First-principles data

CaMg3Pt2 [C2/m]
functional: DFT (r2SCAN)
average volume of calcium atoms by Bader partitioning: 15.1 Å^3
average volume of magnesium atoms by Bader partitioning: 7.0 Å^3
average volume of platinum atoms by Bader partitioning: 43.8 Å^3

EuZn2Sn2 [P21/m]
functional: DFT (r2SCAN)
average volume of europium atoms by Bader partitioning: 22.4 Å^3
average volume of zinc atoms by Bader partitioning: 18.6 Å^3
average volume of tin atoms by Bader partitioning: 29.1 Å^3

BiMg3 [P63/mmc]
functional: DFT (r2SCAN)
average volume of magnesium atoms by Bader partitioning: 14.3 Å^3
average volume of bismuth atoms by Bader partitioning: 53.5 Å^3

TiZrGe2Sb2 [P4mm]
functional: DFT (r2SCAN)
average volume of zirconium atoms by Bader partitioning: 14.8 Å^3
average volume of titanium atoms by Bader partitioning: 11.1 Å^3
average volume of germanium atoms by Bader partitioning: 19.9 Å^3
average volume of antimony atoms by Bader partitioning: 27.1 Å^3

NiCr3N [P21/m]
functional: DFT (r2SCAN)
average volume of chromium atoms by Bader partitioning: 10.6 Å^3
average volume of nickel atoms by Bader partitioning: 14.6 Å^3
average volume of nitrogen atoms by Bader partitioning: 9.5 Å^3

BaPtSi2 [R-3m]
functional: DFT (r2SCAN)
average volume of barium atoms by Bader partitioning: 27.2 Å^3
average volume of platinum atoms by Bader partitioning: 26.4 Å^3
average volume of silicon atoms by Bader partitioning: 18.0 Å^3

Pd3Pb2Se2 [R-3m]
functional: DFT (r2SCAN)
average volume of palladium atoms by Bader partitioning: 18.4 Å^3
average volume of lead atoms by Bader partitioning: 23.8 Å^3
average volume of selenium atoms by Bader partitioning: 24.6 Å^3

AlAu4Cu2 [I4/mmm]
functional: DFT (r2SCAN)
average volume of copper atoms by Bader partitioning: 11.5 Å^3
average volume of gold atoms by Bader partitioning: 21.4 Å^3
average volume of aluminum atoms by Bader partitioning: 6.1 Å^3

C10H22Br2N2 [C2/c]
functional: r2SCAN+rVV10
average volume of carbon atoms by Bader partitioning: 8.0 Å^3
average volume of hydrogen atoms by Bader partitioning: 5.9 Å^3
average volume of nitrogen atoms by Bader partitioning: 10.5 Å^3
average volume of bromine atoms by Bader partitioning: 41.8 Å^3

Co3V [P63/mmc]
functional: DFT (r2SCAN)
average volume of vanadium atoms by Bader partitioning: 9.0 Å^3
average volume of cobalt atoms by Bader partitioning: 11.5 Å^3

GaOF [P41212]
functional: DFT (r2SCAN)
average volume of gallium atoms by Bader partitioning: 7.4 Å^3
average volume of oxygen atoms by Bader partitioning: 13.3 Å^3
average volume of fluorine atoms by Bader partitioning: 12.7 Å^3

LiFeHP2O7 [P-1]
functional: r2SCAN+U
average volume of lithium atoms by Bader partitioning: 3.8 Å^3
average volume of iron atoms by Bader partitioning: 9.8 Å^3
average volume of hydrogen atoms by Bader partitioning: 1.3 Å^3
average volume of phosphorus atoms by Bader partitioning: 2.8 Å^3
average volume of oxygen atoms by Bader partitioning: 15.1 Å^3

AgCu4Tb [F-43m]
functional: DFT (r2SCAN)
average volume of terbium atoms by Bader partitioning: 15.5 Å^3
average volume of copper atoms by Bader partitioning: 13.6 Å^3
average volume of silver atoms by Bader partitioning: 18.8 Å^3

La2PdCu3As4 [P-4m2]
functional: DFT (r2SCAN)
average volume of lanthanum atoms by Bader partitioning: 21.4 Å^3
average volume of palladium atoms by Bader partitioning: 18.7 Å^3
average volume of copper atoms by Bader partitioning: 13.5 Å^3
average volume of arsenic atoms by Bader partitioning: 21.2 Å^3

Ga3Zr2Sc4N3 [C2/c]
functional: DFT (r2SCAN)
average volume of scandium atoms by Bader partitioning: 10.6 Å^3
average volume of zirconium atoms by Bader partitioning: 14.4 Å^3
average volume of gallium atoms by Bader partitioning: 26.1 Å^3
average volume of nitrogen atoms by Bader partitioning: 13.8 Å^3

Fe3MnTe4 [Cm]
functional: DFT (r2SCAN)
average volume of iron atoms by Bader partitioning: 15.7 Å^3
average volume of manganese atoms by Bader partitioning: 14.3 Å^3
average volume of tellurium atoms by Bader partitioning: 38.8 Å^3

RhCa6Sr2 [Fm-3m]
functional: DFT (r2SCAN)
average volume of strontium atoms by Bader partitioning: 36.3 Å^3
average volume of calcium atoms by Bader partitioning: 38.1 Å^3
average volume of rhodium atoms by Bader partitioning: 70.0 Å^3

U8ThO18 [P-1]
functional: r2SCAN+U
average volume of thorium atoms by Bader partitioning: 17.0 Å^3
average volume of uranium atoms by Bader partitioning: 16.2 Å^3
average volume of oxygen atoms by Bader partitioning: 12.6 Å^3

Ir3Ru2Gd2B4 [Fmmm]
functional: DFT (r2SCAN)
average volume of gadolinium atoms by Bader partitioning: 16.1 Å^3
average volume of ruthenium atoms by Bader partitioning: 15.5 Å^3
average volume of iridium atoms by Bader partitioning: 18.9 Å^3
average volume of boron atoms by Bader partitioning: 8.1 Å^3

LiNbO3 [P21/c]
functional: DFT (r2SCAN)
average volume of lithium atoms by Bader partitioning: 3.2 Å^3
average volume of niobium atoms by Bader partitioning: 9.3 Å^3
average volume of oxygen atoms by Bader partitioning: 15.8 Å^3

Cs2GeSiTe4 [Fddd]
functional: r2SCAN+rVV10
average volume of cesium atoms by Bader partitioning: 43.1 Å^3
average volume of germanium atoms by Bader partitioning: 24.4 Å^3
average volume of silicon atoms by Bader partitioning: 16.0 Å^3
average volume of tellurium atoms by Bader partitioning: 50.8 Å^3

PaScTl2Se4 [P2/m]
functional: r2SCAN+rVV10
average volume of thallium atoms by Bader partitioning: 30.1 Å^3
average volume of scandium atoms by Bader partitioning: 11.4 Å^3
average volume of protactinium atoms by Bader partitioning: 21.9 Å^3
average volume of selenium atoms by Bader partitioning: 31.4 Å^3

C13H6CrO5 [P-1]
functional: r2SCAN+rVV10
average volume of chromium atoms by Bader partitioning: 9.0 Å^3
average volume of hydrogen atoms by Bader partitioning: 5.8 Å^3
average volume of carbon atoms by Bader partitioning: 9.8 Å^3
average volume of oxygen atoms by Bader partitioning: 18.8 Å^3

CsLi2N3H6 [Cmcm]
functional: r2SCAN+rVV10
average volume of cesium atoms by Bader partitioning: 34.8 Å^3
average volume of lithium atoms by Bader partitioning: 3.2 Å^3
average volume of nitrogen atoms by Bader partitioning: 19.5 Å^3
average volume of hydrogen atoms by Bader partitioning: 4.6 Å^3

Zn2Ni5GeB2 [P4/mbm]
functional: DFT (r2SCAN)
average volume of nickel atoms by Bader partitioning: 10.8 Å^3
average volume of zinc atoms by Bader partitioning: 10.8 Å^3
average volume of germanium atoms by Bader partitioning: 13.7 Å^3
average volume of boron atoms by Bader partitioning: 7.5 Å^3

MgCa7 [Fm-3m]
functional: DFT (r2SCAN)
average volume of calcium atoms by Bader partitioning: 28.1 Å^3
average volume of magnesium atoms by Bader partitioning: 64.2 Å^3

SbSeF [P3m1]
functional: r2SCAN+rVV10
average volume of antimony atoms by Bader partitioning: 20.4 Å^3
average volume of selenium atoms by Bader partitioning: 29.9 Å^3
average volume of fluorine atoms by Bader partitioning: 13.2 Å^3

RaZnCm2S5 [I4/mcm]
functional: DFT (r2SCAN)
average volume of radium atoms by Bader partitioning: 28.8 Å^3
average volume of zinc atoms by Bader partitioning: 12.5 Å^3
Bader basin volume averaged over Cm sites: 19.0 Å^3
average volume of sulfur atoms by Bader partitioning: 26.4 Å^3

Ga3Bi5Cl12 [R-3c]
functional: r2SCAN+rVV10
average volume of bismuth atoms by Bader partitioning: 34.0 Å^3
average volume of gallium atoms by Bader partitioning: 10.5 Å^3
average volume of chlorine atoms by Bader partitioning: 31.4 Å^3

Al3PdZr2 [P63/mmc]
functional: DFT (r2SCAN)
average volume of zirconium atoms by Bader partitioning: 16.7 Å^3
average volume of palladium atoms by Bader partitioning: 27.0 Å^3
average volume of aluminum atoms by Bader partitioning: 14.5 Å^3

AuY4O7 [C2/m]
functional: DFT (r2SCAN)
average volume of yttrium atoms by Bader partitioning: 12.8 Å^3
average volume of gold atoms by Bader partitioning: 18.3 Å^3
average volume of oxygen atoms by Bader partitioning: 13.6 Å^3

KCu2TcCl8 [P-1]
functional: r2SCAN+U+rVV10
average volume of potassium atoms by Bader partitioning: 22.0 Å^3
average volume of copper atoms by Bader partitioning: 13.3 Å^3
average volume of technetium atoms by Bader partitioning: 12.4 Å^3
average volume of chlorine atoms by Bader partitioning: 28.6 Å^3